A Ga atom (bonded to 4 O; 3.36 Å from the defect) at an O vacancy holding two H (charge +2; as one H on metal and a hydroxyl; the missing O was bonded to 2 Ga and 1 Zn; nearest metals Ga at 1.8 Å, Zn at 2.0 Å, Ga at 2.7 Å, Zn at 3.1 Å and Zn at 3.6 Å) in InGaZnO4 (amorphous, low density, 5.24 g/cm³) was studied in HSE06 on r2SCAN geometries (remark: such values missed their lab check; a learned potential made the glass; the sign means little, as η is near 1), where its quadrupole coupling C_Q of ⁷¹Ga equals 19.2 MHz.